Calculated properties

[SCAN] rhombohedral Li4SrAs2(11-20) [#166], 10.9-Å-thick slab (remark: doubtful: it includes the strain energy of another functional's geometry): surface energy σ = 0.86 J/m^2
[r²SCAN+rVV10] monoclinic ScSbSe3 [#11]: volume = 26.3 A^3/atom